Calculated properties

We ran PBEsol on CsSrBrCl2 (P4mm) (remark: doubtful: the cell and its end members may not have kept one structure) and found that its ΔE<sub>mix</sub> vs. Cm CsSrCl<sub>3</sub> and Cm CsSrBr<sub>3</sub> is -4.758 meV atom⁻¹.

We ran HSE06 on CsSrBr<sub>2</sub>Cl (#6) (remark: doubtful: it includes the strain energy of another functional's geometry) and found that its ΔE<sub>mix</sub> vs. Cm CsSrCl<sub>3</sub> and Cm CsSrBr<sub>3</sub> is -1.149 meV atom⁻¹.